Calculations on a nitrogen–vacancy defect pair (N_O–V_O) in ferroelectric orthorhombic HfO₂ (charge 0, spin 1/2, on the O site with 3 Hf at a mean 2.10 Å and the O site with 4 Hf at a mean 2.18 Å, about C1 symmetry, nucleus: N with 4 Hf at 2.07 to 2.21 Å, part of the defect, 4.47 Å from the atom with the most spin) with DD-PBE0 on HSE06 geometries (remark: the electron may be partly the host's own) yield a ¹⁴N Fermi contact hyperfine constant of 4.48 MHz, an axial part b of the ¹⁴N hyperfine interaction (A∥ = a_iso + 2b) of 1.93 MHz and a Voronoi spin population of the atom of 0.063 electrons.
Calculations on Hf–NH₂ bond cleavage in adsorbed Hf(NH₂), giving Hf* + NH₂*, on Hf/N-terminated HfN(100) with r²SCAN+rVV10//rev-vdW-DF2 (remark: this method puts whole depositions too far uphill; the program warned about an electronic state) yield a reaction energy at infinite separation of the adsorbed species of 0.98 eV.